Computed values

1. AuKSe in Cmcm: hybrid DFT (HSE06) calculated least direct gap 3.08 eV